Relaxed structures from a DFT study of the reaction C8H18O3P* + H2 → OctPO3H2 + H* at a full inhibitor layer of octylphosphonic acid (bound by OctPO3H2 + NH2* → PC8H18O3* + NH3; 4.3 per nm²) on amorphous Si3N4 with 4.3 NH2 and 4.3 NH per nm²

They can include metastable forms and reference structures, such as a clean host or a free molecule. Learned potentials proposed many of the starting structures, and made any amorphous part.

A slab (C40H108N41O15P5Si31), relaxed in r2SCAN+rVV10 with the first 39 atoms held:
240
Lattice="10.7284 0 0 0.5929 10.8538 0 0 0 35" pbc="T T F"
H 2.188 4.547 6
H 5.754 2.33 6.18
H 10.494 4.261 6.169
H 3.997 7.335 6.398
H 6.981 8.052 6.418
H 3.483 2.948 6.589
H 6.258 10.457 6.727
H 5.228 4.859 6.786
Si 1.007 4.577 6.898
H 1.956 8.568 7.009
H 10.335 1.802 7.178
N 3.734 6.919 7.282
Si 5.192 1.868 7.478
N 3.711 2.662 7.536
N 8.811 6.255 7.483
H 2.967 10.382 7.474
N 5.474 0.144 7.553
H 8.732 0.884 7.606
H 11.187 8.916 7.608
N 0.959 6.191 7.706
Si 7.428 7.49 7.714
N 8.138 0.096 7.828
Si 4.791 5.75 7.882
Si 2.231 7.385 7.867
N 10.335 8.554 8.019
N 1.193 3.546 8.275
Si 10.277 6.88 8.401
N 3.258 10.443 8.433
Si 10.619 2.415 8.501
N 6.178 6.616 8.522
Si 6.697 0.455 8.707
N 6.376 2.136 8.839
Si 2.889 3.427 8.774
Si 9.291 9.658 8.783
Si 8.696 4.95 8.914
N 7.897 8.588 8.904
N 9.094 3.269 8.985
N 3.942 4.813 9.137
N 2.371 7.853 9.543
Si 2.26 0.794 9.618
N 0.539 1.147 9.562
Si 3.486 9.255 9.622
N 9.795 5.964 9.794
Si 7.482 3.039 9.865
N 7.275 4.749 9.891
N 3.077 2.26 10
N 4.98 8.645 10.023
Si 6.636 8.92 10.034
Si 6.418 6.203 10.216
N 7.099 10.531 10.332
N 9.632 10.552 10.307
Si 3.941 5.066 10.832
N 3.39 10.534 10.809
Si 10.498 0.317 10.892
Si 1.977 7.029 11.071
N 7.018 7.6 11.105
N 2.294 5.317 11.228
N 5 6.287 11.209
N 7.75 2.529 11.528
Si 10.016 5.757 11.464
Si 8.409 10.349 11.5
Si 3.657 2.454 11.629
Si 4.713 7.928 11.63
N 0.927 9.714 11.6
N 4.656 3.79 11.673
N 0.391 7.062 11.723
N 10.516 4.139 11.858
N 4.746 1.24 12.14
N 3.02 7.965 12.118
Si 4.384 10.702 12.244
N 10.466 1.385 12.277
Si 9.422 2.792 12.321
Si 10.613 8.569 12.319
N 8.963 8.869 12.33
Si 1.452 4.266 12.352
N 8.734 6.069 12.545
Si 7.913 7.537 12.536
Si 6.424 1.738 12.589
N 2.193 2.711 12.567
H 4.778 4.15 12.635
N 5.235 9.26 12.628
Si 2.186 9.374 12.705
N 7.373 0.365 12.873
Si 1.275 1.4 13.224
H 8.437 5.388 13.238
N 2.905 10.823 13.267
H 5.337 9.11 13.632
O 1.529 5.062 13.817
N 0.892 8.685 13.843
H 7.941 10.767 13.777
O 9.12 3.136 13.876
O 7.091 7.626 13.94
O 6.139 2.469 14.036
O 4.091 5.166 14.014
H 1.109 7.794 14.282
H 0.656 9.381 14.625
O 0.832 1.657 14.787
P 2.822 5.139 14.776
O 7.557 4.618 14.928
O 3.842 1.865 14.986
H 2.94 7.448 15.181
P 5.342 1.808 15.28
P 8.736 3.654 15.318
H 3.145 3.084 15.427
H 10.077 5.636 15.358
O 5.848 0.4 15.471
H 7.222 5.353 15.54
P 6.902 7.913 15.489
O 5.687 8.892 15.539
H 8.447 9.757 15.62
H 5.938 9.916 15.557
H 3.01 0.768 15.7
O 2.661 3.94 15.761
C 2.594 6.601 15.785
O 11.246 10.366 15.86
P 0.868 0.65 16.039
H 0.24 4.238 15.958
C 10.001 4.743 15.988
H 1.538 6.746 16.033
H 9.217 8.214 16.015
C 8.306 8.809 16.145
O 2.347 0.158 16.167
O 8.49 2.52 16.222
O 6.671 6.633 16.208
H 5.387 3.901 16.322
C 5.612 2.888 16.674
H 4.466 6.268 16.793
H 6.666 2.847 16.936
C 3.438 6.533 17.059
H 0.989 2.674 17.171
H 3.83 8.644 17.182
C 0.56 1.704 17.447
C 9.619 5.105 17.436
H 10.209 1.84 17.547
H 8.612 5.538 17.465
H 10.597 7.029 17.547
H 3.679 2.539 17.586
C 8.018 9.069 17.634
H 3.059 5.727 17.696
H 6.99 9.436 17.74
H 8.289 0.181 17.76
C 3.453 7.846 17.828
C 4.732 2.543 17.877
H 9.576 4.182 18.023
H 0.889 5.67 17.994
C 10.6 6.071 18.087
H 2.43 8.132 18.103
H 4.965 1.534 18.239
H 8.057 8.116 18.172
H 9.987 9.747 18.202
C 8.946 10.079 18.294
H 2.263 0.93 18.519
H 4.896 4.569 18.565
C 1.233 1.225 18.734
H 5.332 7.436 18.781
C 4.937 3.563 18.997
H 0.733 0.33 19.118
H 7.091 3.343 19.08
C 4.318 7.741 19.076
H 1.632 3.246 19.315
H 4.847 9.819 19.284
C 10.31 6.337 19.56
H 0.475 8.294 19.62
H 4.106 3.502 19.707
H 9.278 6.693 19.677
H 3.939 6.932 19.717
C 1.252 2.328 19.787
C 6.24 3.411 19.77
C 8.57 10.257 19.76
H 7.531 10.61 19.824
C 4.388 9.025 19.889
H 1.576 6.99 20.019
H 8.865 1.343 20.057
H 0.233 2.557 20.123
H 10.371 5.392 20.116
H 3.371 9.37 20.115
H 6.625 5.49 20.155
C 0.549 7.346 20.17
H 6.223 2.463 20.327
H 8.584 9.276 20.256
C 8.88 0.354 20.531
H 10.508 10.851 20.466
H 3.119 1.669 20.596
C 6.46 4.571 20.733
C 2.141 1.993 20.975
H 6.19 8.537 20.967
H 8.528 4.129 21.132
C 5.163 8.854 21.19
H 2.564 4.067 21.345
H 5.54 4.742 21.309
H 5.099 0.061 21.497
H 1.733 1.131 21.518
C 7.614 4.357 21.698
C 11.057 7.608 21.652
H 1.255 9.547 21.669
H 4.717 8.032 21.767
H 10.035 7.976 21.815
C 2.343 3.163 21.93
C 8.498 0.479 21.999
H 8.169 6.409 21.993
H 7.493 0.915 22.082
H 2.34 8.234 22.074
C 5.195 10.109 22.052
H 0.403 6.664 22.205
C 1.321 8.608 22.232
H 4.169 10.452 22.223
H 7.411 3.468 22.31
H 9.593 2.294 22.37
H 4.39 2.687 22.363
H 9.017 10.328 22.436
H 1.41 3.373 22.467
C 7.869 5.552 22.607
H 10.467 0.831 22.78
C 9.478 1.303 22.823
C 3.477 2.934 22.921
H 6.929 5.842 23.092
H 9.855 4.922 23.206
H 3.935 5.015 23.19
H 6.91 9.519 23.242
C 5.893 9.893 23.387
H 3.257 2.055 23.54
C 8.926 5.272 23.665
C 1.097 8.879 23.713
C 3.753 4.134 23.818
H 10.818 9.264 23.89
H 5.355 9.157 23.991
H 5.958 10.818 23.965
H 1.806 9.613 24.102
H 5.848 3.707 24.164
C 9.042 1.447 24.274
H 8.065 1.933 24.341
H 9.161 6.162 24.252
H 1.208 7.963 24.299
H 2.858 4.362 24.408
H 8.589 4.493 24.354
C 4.943 3.911 24.742
H 8.954 0.469 24.754
H 9.751 2.042 24.854
H 4.773 3.056 25.401
H 5.139 4.782 25.37

A slab (C40H110N41O15P5Si31), relaxed in r2SCAN+rVV10 with the first 39 atoms held:
242
Lattice="10.7284 0 0 0.5929 10.8538 0 0 0 35" pbc="T T F"
H 2.188 4.547 6
H 5.754 2.33 6.18
H 10.494 4.261 6.169
H 3.997 7.335 6.398
H 6.981 8.052 6.418
H 3.483 2.948 6.589
H 6.258 10.457 6.727
H 5.228 4.859 6.786
Si 1.007 4.577 6.898
H 1.956 8.568 7.009
H 10.335 1.802 7.178
N 3.734 6.919 7.282
Si 5.192 1.868 7.478
N 3.711 2.662 7.536
N 8.811 6.255 7.483
H 2.967 10.382 7.474
N 5.474 0.144 7.553
H 8.732 0.884 7.606
H 11.187 8.916 7.608
N 0.959 6.191 7.706
Si 7.428 7.49 7.714
N 8.138 0.096 7.828
Si 4.791 5.75 7.882
Si 2.231 7.385 7.867
N 10.335 8.554 8.019
N 1.193 3.546 8.275
Si 10.277 6.88 8.401
N 3.258 10.443 8.433
Si 10.619 2.415 8.501
N 6.178 6.616 8.522
Si 6.697 0.455 8.707
N 6.376 2.136 8.839
Si 2.889 3.427 8.774
Si 9.291 9.658 8.783
Si 8.696 4.95 8.914
N 7.897 8.588 8.904
N 9.094 3.269 8.985
N 3.942 4.813 9.137
N 2.371 7.853 9.543
Si 2.256 0.79 9.619
N 0.538 1.15 9.566
Si 3.491 9.254 9.622
N 9.795 5.965 9.794
Si 7.483 3.038 9.867
N 7.276 4.75 9.897
N 3.071 2.256 9.997
N 4.987 8.651 10.027
Si 6.644 8.915 10.043
Si 6.411 6.203 10.214
N 7.1 10.53 10.334
N 9.632 10.559 10.306
Si 3.928 5.067 10.828
N 3.393 10.533 10.81
Si 10.495 0.327 10.899
Si 1.984 7.034 11.069
N 7.021 7.587 11.118
N 2.286 5.319 11.23
N 4.979 6.296 11.184
N 7.749 2.53 11.532
Si 10.037 5.767 11.462
Si 8.41 10.358 11.5
Si 3.645 2.448 11.626
Si 4.712 7.93 11.632
N 0.928 9.726 11.604
N 4.631 3.787 11.663
N 0.401 7.078 11.704
N 10.516 4.141 11.856
N 4.743 1.243 12.145
N 3.022 7.97 12.119
Si 4.386 10.701 12.248
N 10.458 1.391 12.291
Si 9.417 2.802 12.336
Si 10.614 8.576 12.314
N 8.964 8.879 12.324
Si 1.449 4.265 12.356
Si 7.927 7.541 12.55
Si 6.422 1.741 12.594
N 2.188 2.708 12.573
H 4.746 4.139 12.627
N 8.805 6.108 12.587
N 5.239 9.259 12.633
H 6.59 4.903 12.656
Si 2.186 9.377 12.706
N 7.373 0.37 12.875
Si 1.271 1.399 13.234
H 8.515 5.403 13.252
N 2.907 10.824 13.269
H 6.407 4.974 13.369
H 5.345 9.107 13.637
O 1.52 5.058 13.825
N 0.891 8.681 13.839
H 7.936 10.765 13.776
O 9.099 3.188 13.88
O 6.146 2.467 14.046
O 4.077 5.17 14.011
O 7.112 7.629 13.96
H 1.107 7.786 14.271
H 0.66 9.37 14.627
O 0.836 1.643 14.803
P 2.814 5.139 14.783
O 3.854 1.874 15.002
O 7.579 4.552 15.148
H 2.926 7.45 15.186
P 5.354 1.797 15.286
H 3.159 3.086 15.437
P 8.785 3.59 15.383
H 10.119 5.566 15.431
O 5.846 0.381 15.451
P 6.941 7.92 15.511
O 5.708 8.874 15.57
H 8.466 9.786 15.633
H 5.945 9.901 15.571
H 3.03 0.759 15.695
H 7.315 5.35 15.719
O 2.668 3.941 15.769
C 2.594 6.601 15.793
O 11.271 10.341 15.875
P 0.892 0.626 16.049
H 0.302 4.171 16.004
H 9.257 8.249 16.009
C 10.06 4.665 16.052
H 1.542 6.743 16.06
O 2.374 0.135 16.152
O 8.582 2.388 16.208
C 8.341 8.832 16.152
O 6.738 6.646 16.25
H 5.456 3.869 16.364
C 5.653 2.845 16.699
H 4.489 6.281 16.764
H 6.707 2.771 16.957
C 3.463 6.532 17.051
H 1.037 2.636 17.202
H 3.835 8.646 17.189
C 0.61 1.665 17.474
C 9.69 5.014 17.506
H 10.262 1.801 17.59
H 3.711 2.513 17.595
H 8.674 5.427 17.55
H 10.625 6.957 17.595
C 8.066 9.077 17.647
H 3.105 5.717 17.688
H 8.342 0.186 17.781
C 3.476 7.839 17.832
H 7.038 9.44 17.764
C 4.762 2.509 17.896
H 0.951 5.624 18.046
H 9.674 4.091 18.094
C 10.656 6.005 18.143
H 2.454 8.11 18.127
H 8.111 8.118 18.175
H 10.038 9.747 18.213
H 4.983 1.499 18.264
C 8.998 10.081 18.309
H 2.328 0.886 18.521
H 4.928 4.537 18.575
C 1.298 1.173 18.748
H 5.371 7.432 18.752
C 4.964 3.533 19.013
H 0.807 0.271 19.126
H 7.117 3.305 19.109
C 4.361 7.726 19.066
H 1.686 3.192 19.343
H 4.886 9.804 19.293
C 10.369 6.277 19.616
H 4.129 3.478 19.719
H 9.332 6.619 19.734
H 3.996 6.908 19.704
H 0.504 8.248 19.656
C 1.316 2.267 19.809
C 6.263 3.381 19.794
C 8.627 10.252 19.778
H 7.587 10.598 19.848
C 4.436 9.002 19.893
H 8.912 1.342 20.072
H 1.627 6.963 20.055
H 3.42 9.341 20.134
H 0.297 2.486 20.152
H 10.447 5.337 20.179
H 6.651 5.462 20.166
C 0.596 7.305 20.211
H 8.649 9.269 20.271
H 6.239 2.438 20.358
H 9.972 0.002 20.477
C 8.935 0.352 20.547
H 3.192 1.622 20.612
C 6.483 4.547 20.749
H 6.249 8.501 20.945
C 2.211 1.934 20.993
H 8.549 4.097 21.154
C 5.224 8.816 21.183
H 5.563 4.724 21.324
H 2.608 4.012 21.369
H 5.168 0.018 21.514
H 1.813 1.065 21.533
C 7.636 4.336 21.717
C 11.113 7.574 21.694
H 1.309 9.514 21.695
H 4.784 7.987 21.755
H 10.092 7.941 21.862
C 8.558 0.477 22.016
C 2.399 3.104 21.951
H 8.205 6.387 21.994
H 7.55 0.906 22.102
H 2.398 8.203 22.098
C 5.267 10.059 22.061
H 4.242 10.402 22.246
H 7.428 3.454 22.337
H 0.464 6.632 22.251
C 1.381 8.577 22.262
H 9.642 2.299 22.378
H 4.454 2.662 22.384
H 1.462 3.3 22.489
H 9.085 10.326 22.455
C 7.899 5.537 22.615
H 10.528 0.844 22.788
C 9.536 1.309 22.835
C 3.535 2.888 22.943
H 6.961 5.838 23.099
H 9.88 4.894 23.219
H 3.947 4.977 23.226
H 6.987 9.444 23.23
C 5.973 9.821 23.388
H 3.331 2.001 23.555
C 8.955 5.258 23.675
C 1.169 8.856 23.743
C 3.787 4.087 23.848
H 10.89 9.24 23.928
H 5.436 9.08 23.986
H 6.049 10.738 23.978
H 1.88 9.594 24.12
H 5.892 3.71 24.187
C 9.104 1.454 24.287
H 9.2 6.152 24.252
H 1.288 7.945 24.333
H 8.124 1.933 24.355
H 2.888 4.291 24.441
H 8.612 4.49 24.373
H 9.025 0.477 24.771
C 4.983 3.884 24.768
H 9.81 2.057 24.862
H 4.836 3.017 25.417
H 5.157 4.753 25.406

A slab (C40H110N41O15P5Si31), relaxed in r2SCAN+rVV10 with the first 39 atoms held:
242
Lattice="10.7284 0 0 0.5929 10.8538 0 0 0 35" pbc="T T F"
H 2.188 4.547 6
H 5.754 2.33 6.18
H 10.494 4.261 6.169
H 3.997 7.335 6.398
H 6.981 8.052 6.418
H 3.483 2.948 6.589
H 6.258 10.457 6.727
H 5.228 4.859 6.786
Si 1.007 4.577 6.898
H 1.956 8.568 7.009
H 10.335 1.802 7.178
N 3.734 6.919 7.282
Si 5.192 1.868 7.478
N 3.711 2.662 7.536
N 8.811 6.255 7.483
H 2.967 10.382 7.474
N 5.474 0.144 7.553
H 8.732 0.884 7.606
H 11.187 8.916 7.608
N 0.959 6.191 7.706
Si 7.428 7.49 7.714
N 8.138 0.096 7.828
Si 4.791 5.75 7.882
Si 2.231 7.385 7.867
N 10.335 8.554 8.019
N 1.193 3.546 8.275
Si 10.277 6.88 8.401
N 3.258 10.443 8.433
Si 10.619 2.415 8.501
N 6.178 6.616 8.522
Si 6.697 0.455 8.707
N 6.376 2.136 8.839
Si 2.889 3.427 8.774
Si 9.291 9.658 8.783
Si 8.696 4.95 8.914
N 7.897 8.588 8.904
N 9.094 3.269 8.985
N 3.942 4.813 9.137
N 2.371 7.853 9.543
Si 2.258 0.79 9.619
N 0.539 1.15 9.564
Si 3.492 9.254 9.622
N 9.794 5.966 9.794
Si 7.482 3.038 9.866
N 7.276 4.75 9.898
N 3.072 2.257 9.997
N 4.988 8.651 10.028
Si 6.645 8.916 10.045
Si 6.411 6.203 10.215
N 7.101 10.531 10.334
N 9.633 10.56 10.304
Si 3.928 5.066 10.827
N 3.395 10.534 10.81
Si 10.496 0.325 10.896
Si 1.985 7.033 11.069
N 7.019 7.588 11.124
N 2.285 5.318 11.228
N 4.978 6.296 11.183
N 7.748 2.527 11.528
Si 10.035 5.768 11.463
Si 8.412 10.359 11.499
Si 3.645 2.447 11.626
Si 4.715 7.929 11.633
N 0.931 9.725 11.6
N 4.631 3.787 11.663
N 0.402 7.077 11.704
N 10.515 4.141 11.853
N 4.744 1.243 12.146
N 3.023 7.97 12.118
Si 4.387 10.701 12.249
N 10.459 1.39 12.287
Si 9.417 2.8 12.329
Si 10.615 8.576 12.311
N 8.967 8.881 12.32
Si 1.448 4.263 12.352
Si 6.423 1.74 12.594
N 2.188 2.708 12.572
H 4.749 4.139 12.627
N 8.805 6.11 12.589
Si 7.929 7.545 12.555
N 5.239 9.259 12.637
H 6.588 4.91 12.655
Si 2.187 9.377 12.705
N 7.374 0.369 12.876
Si 1.271 1.398 13.232
H 8.518 5.407 13.258
N 2.907 10.824 13.268
H 6.396 4.989 13.365
H 5.349 9.108 13.639
O 1.516 5.059 13.82
N 0.89 8.684 13.838
H 7.944 10.768 13.779
O 9.096 3.181 13.872
O 6.147 2.469 14.045
O 4.073 5.18 14.007
O 7.133 7.648 13.975
H 1.104 7.789 14.27
H 0.659 9.374 14.626
O 0.833 1.638 14.799
P 2.809 5.145 14.777
O 3.859 1.874 15.007
O 7.58 4.555 15.133
H 2.905 7.457 15.174
P 5.36 1.802 15.292
H 3.161 3.093 15.435
P 8.78 3.586 15.371
H 10.112 5.562 15.422
O 5.857 0.39 15.465
P 6.958 7.923 15.53
O 5.729 8.88 15.597
H 5.964 9.906 15.59
H 3.033 0.764 15.699
H 7.317 5.349 15.711
H 8.498 9.776 15.678
O 2.667 3.946 15.763
C 2.58 6.608 15.785
O 11.275 10.338 15.881
P 0.894 0.625 16.049
H 0.298 4.166 15.988
C 10.055 4.658 16.038
H 9.275 8.227 16.035
H 1.527 6.742 16.053
O 2.376 0.139 16.154
O 8.573 2.386 16.198
C 8.365 8.818 16.188
H 5.467 3.888 16.333
O 6.746 6.641 16.254
C 5.656 2.87 16.691
H 4.481 6.316 16.748
H 6.708 2.797 16.958
C 3.453 6.55 17.04
H 1.04 2.646 17.167
H 3.778 8.673 17.187
C 0.611 1.682 17.46
C 9.684 4.993 17.494
H 8.677 5.426 17.541
H 10.263 1.824 17.57
H 3.71 2.557 17.585
H 3.11 5.727 17.675
H 10.641 6.925 17.656
C 8.1 9.052 17.688
H 8.494 0.103 17.831
C 3.448 7.852 17.828
H 7.091 9.464 17.805
C 4.757 2.572 17.893
H 0.959 5.558 18.018
H 9.646 4.06 18.066
H 2.426 8.096 18.144
C 10.67 5.945 18.155
H 8.095 8.084 18.202
H 4.983 1.579 18.302
H 10.097 9.603 18.306
C 9.078 10.002 18.369
H 2.318 0.905 18.528
H 4.96 4.625 18.481
C 1.296 1.224 18.748
H 5.372 7.495 18.708
C 4.947 3.644 18.967
C 4.357 7.747 19.045
H 0.784 0.353 19.169
H 1.714 3.264 19.248
H 7.088 3.377 19.171
H 4.8 9.84 19.315
H 4.082 3.65 19.64
C 10.418 6.134 19.645
H 4.033 6.902 19.67
C 1.342 2.364 19.759
C 6.205 3.497 19.811
H 9.401 6.515 19.809
C 8.675 10.223 19.825
H 7.649 10.616 19.849
H 0.615 8.069 19.851
C 4.401 9.002 19.903
H 9.113 1.246 20.027
H 1.716 6.718 20.031
H 0.328 2.609 20.099
H 10.462 5.155 20.14
H 6.631 5.582 20.127
H 3.378 9.289 20.18
C 0.707 7.066 20.289
H 8.638 9.256 20.347
H 6.133 2.577 20.409
C 8.988 0.318 20.6
H 3.237 1.8 20.581
C 6.402 4.695 20.733
H 10.581 10.728 20.692
H 6.264 8.567 20.892
C 2.242 2.079 20.951
H 5.452 4.918 21.239
C 5.23 8.813 21.166
H 2.575 4.175 21.304
H 8.43 4.234 21.291
H 1.873 1.207 21.502
H 5.099 0.019 21.585
H 4.854 7.939 21.713
C 7.483 4.494 21.782
C 0.595 7.161 21.802
H 7.472 1.156 21.854
C 2.373 3.268 21.894
C 8.44 0.66 21.982
H 1.584 9.057 21.986
H 8.047 6.547 22.061
H 10.33 7.538 22.081
H 2.652 7.678 22.114
C 5.227 10.019 22.094
H 9.762 2.347 22.194
H 0.671 6.155 22.233
H 4.19 10.317 22.294
H 4.424 2.901 22.41
H 1.413 3.448 22.397
H 7.221 3.628 22.404
C 1.667 8.051 22.415
H 8.827 10.586 22.531
H 0.348 0.2 22.739
C 7.693 5.71 22.674
C 9.364 1.543 22.824
C 3.476 3.1 22.929
H 6.727 6.027 23.086
H 3.82 5.201 23.208
H 6.962 9.395 23.234
H 9.631 5.087 23.422
C 5.942 9.745 23.41
C 10.508 0.774 23.472
H 3.276 2.211 23.541
H 8.782 2.038 23.607
C 3.647 4.315 23.832
C 8.672 5.441 23.809
C 1.587 8.125 23.932
H 0.479 1.443 23.979
H 5.423 8.966 23.975
H 5.998 10.636 24.038
H 10.126 0.067 24.213
H 5.737 3.993 24.3
H 0.604 8.477 24.255
H 2.335 8.806 24.343
H 2.71 4.501 24.369
H 8.864 6.337 24.403
H 1.746 7.14 24.378
H 8.285 4.671 24.481
C 4.791 4.155 24.823
H 4.625 3.296 25.478
H 4.909 5.039 25.454

A slab (C40H108N41O15P5Si31), relaxed in r2SCAN+rVV10 with the first 39 atoms held:
240
Lattice="10.7284 0 0 0.5929 10.8538 0 0 0 35" pbc="T T F"
H 2.188 4.547 6
H 5.754 2.33 6.18
H 10.494 4.261 6.169
H 3.997 7.335 6.398
H 6.981 8.052 6.418
H 3.483 2.948 6.589
H 6.258 10.457 6.727
H 5.228 4.859 6.786
Si 1.007 4.577 6.898
H 1.956 8.568 7.009
H 10.335 1.802 7.178
N 3.734 6.919 7.282
Si 5.192 1.868 7.478
N 3.711 2.662 7.536
N 8.811 6.255 7.483
H 2.967 10.382 7.474
N 5.474 0.144 7.553
H 8.732 0.884 7.606
H 11.187 8.916 7.608
N 0.959 6.191 7.706
Si 7.428 7.49 7.714
N 8.138 0.096 7.828
Si 4.791 5.75 7.882
Si 2.231 7.385 7.867
N 10.335 8.554 8.019
N 1.193 3.546 8.275
Si 10.277 6.88 8.401
N 3.258 10.443 8.433
Si 10.619 2.415 8.501
N 6.178 6.616 8.522
Si 6.697 0.455 8.707
N 6.376 2.136 8.839
Si 2.889 3.427 8.774
Si 9.291 9.658 8.783
Si 8.696 4.95 8.914
N 7.897 8.588 8.904
N 9.094 3.269 8.985
N 3.942 4.813 9.137
N 2.371 7.853 9.543
Si 2.26 0.794 9.618
N 0.54 1.147 9.562
Si 3.486 9.255 9.622
N 9.795 5.964 9.794
Si 7.482 3.039 9.865
N 7.275 4.749 9.89
N 3.076 2.261 10
N 4.98 8.645 10.023
Si 6.637 8.919 10.034
Si 6.418 6.203 10.216
N 7.099 10.531 10.332
N 9.632 10.552 10.307
Si 3.94 5.065 10.833
N 3.39 10.535 10.809
Si 10.499 0.317 10.893
Si 1.977 7.029 11.071
N 7.018 7.6 11.105
N 2.293 5.316 11.227
N 5 6.286 11.208
N 7.751 2.529 11.528
Si 10.017 5.756 11.464
Si 8.409 10.349 11.499
Si 3.657 2.454 11.63
Si 4.713 7.927 11.63
N 0.928 9.714 11.599
N 4.656 3.79 11.673
N 0.391 7.062 11.722
N 10.516 4.139 11.857
N 4.746 1.24 12.141
N 3.02 7.965 12.118
Si 4.384 10.701 12.244
N 10.465 1.385 12.278
Si 9.421 2.792 12.322
Si 10.613 8.57 12.317
N 8.963 8.869 12.328
Si 1.451 4.265 12.352
N 8.734 6.068 12.544
Si 7.913 7.536 12.537
Si 6.424 1.739 12.59
N 2.193 2.71 12.567
H 4.777 4.15 12.636
N 5.235 9.26 12.628
Si 2.186 9.374 12.707
N 7.374 0.365 12.873
Si 1.275 1.4 13.225
H 8.442 5.389 13.241
N 2.906 10.823 13.267
H 5.339 9.111 13.632
O 1.528 5.063 13.817
N 0.891 8.685 13.842
H 7.941 10.765 13.775
O 9.12 3.138 13.877
O 7.093 7.626 13.941
O 6.139 2.471 14.036
O 4.089 5.168 14.009
H 1.108 7.794 14.282
H 0.656 9.381 14.625
O 0.831 1.654 14.788
P 2.821 5.141 14.775
O 7.559 4.617 14.934
O 3.844 1.868 14.985
H 2.941 7.451 15.177
P 5.343 1.81 15.28
P 8.737 3.653 15.321
H 3.147 3.087 15.427
H 10.081 5.633 15.363
O 5.847 0.4 15.468
H 7.226 5.355 15.546
P 6.905 7.913 15.49
O 5.687 8.89 15.539
H 8.444 9.76 15.622
H 5.938 9.913 15.559
H 3.013 0.769 15.699
O 2.663 3.943 15.76
C 2.594 6.605 15.781
O 11.251 10.363 15.865
P 0.872 0.648 16.041
H 0.243 4.234 15.96
C 10.004 4.739 15.992
H 1.538 6.751 16.03
H 9.219 8.219 16.015
C 8.307 8.81 16.146
O 2.352 0.158 16.165
O 8.492 2.516 16.221
O 6.675 6.632 16.208
H 5.388 3.902 16.325
C 5.613 2.889 16.677
H 4.465 6.27 16.791
H 6.667 2.848 16.938
C 3.438 6.538 17.056
H 0.996 2.672 17.173
H 3.834 8.648 17.175
C 0.566 1.703 17.449
C 9.625 5.1 17.441
H 10.215 1.839 17.548
H 8.617 5.532 17.472
H 10.602 7.024 17.546
H 3.68 2.531 17.586
C 8.021 9.069 17.636
H 3.056 5.734 17.695
H 6.99 9.427 17.745
H 8.275 0.188 17.759
C 3.455 7.853 17.822
C 4.732 2.542 17.879
H 9.584 4.177 18.028
H 0.894 5.667 17.998
C 10.606 6.068 18.089
H 2.432 8.141 18.097
H 4.971 1.534 18.244
H 8.068 8.115 18.174
H 9.986 9.763 18.196
C 8.943 10.086 18.292
H 2.268 0.928 18.522
H 4.878 4.57 18.564
C 1.237 1.222 18.736
H 5.332 7.438 18.775
C 4.93 3.565 18.997
H 0.739 0.325 19.117
H 7.086 3.372 19.078
C 4.32 7.747 19.07
H 1.633 3.242 19.321
H 4.857 9.824 19.275
C 10.317 6.339 19.562
H 0.475 8.3 19.607
H 4.1 3.497 19.708
H 9.284 6.691 19.679
H 3.938 6.94 19.713
C 1.254 2.323 19.79
C 6.235 3.427 19.769
C 8.571 10.261 19.76
H 7.529 10.602 19.829
C 4.396 9.032 19.882
H 8.848 1.357 20.047
H 1.581 7.003 20.016
H 0.234 2.55 20.126
H 10.384 5.397 20.122
H 3.38 9.381 20.109
H 6.594 5.51 20.16
C 0.552 7.356 20.164
H 6.231 2.477 20.323
H 8.599 9.281 20.257
H 9.912 0.022 20.459
C 8.874 0.37 20.526
H 3.121 1.664 20.6
C 6.443 4.586 20.735
C 2.141 1.985 20.978
H 6.197 8.537 20.956
H 8.517 4.158 21.119
C 5.172 8.859 21.181
H 5.525 4.743 21.317
H 2.55 4.061 21.357
H 5.123 0.063 21.486
H 1.734 1.121 21.518
C 11.059 7.628 21.645
C 7.606 4.382 21.692
H 1.265 9.565 21.653
H 4.724 8.04 21.76
H 10.039 8 21.804
C 2.339 3.152 21.938
C 8.494 0.498 21.994
H 8.157 6.436 21.983
C 5.213 10.115 22.041
H 7.487 0.929 22.079
H 2.344 8.25 22.067
H 0.402 6.687 22.203
C 1.326 8.628 22.221
H 4.188 10.466 22.21
H 7.413 3.493 22.307
H 9.58 2.32 22.357
H 4.394 2.699 22.355
H 9.019 10.348 22.434
H 1.407 3.352 22.482
C 7.863 5.578 22.598
H 10.464 0.863 22.767
C 9.473 1.329 22.813
C 3.48 2.927 22.922
H 6.926 5.866 23.09
H 9.854 4.95 23.185
H 3.899 5.013 23.214
H 6.919 9.511 23.234
C 5.906 9.895 23.378
H 3.276 2.037 23.531
C 8.928 5.299 23.65
C 1.1 8.907 23.7
C 3.745 4.119 23.832
H 10.825 9.304 23.873
H 5.361 9.165 23.983
H 5.981 10.82 23.953
H 5.855 3.739 24.137
H 1.817 9.633 24.088
H 9.165 6.189 24.236
C 9.041 1.474 24.265
H 8.061 1.954 24.334
H 8.596 4.52 24.34
H 1.199 7.992 24.288
H 2.855 4.319 24.439
H 8.96 0.497 24.748
C 4.955 3.908 24.733
H 9.748 2.074 24.842
H 4.818 3.035 25.376
H 5.139 4.771 25.375
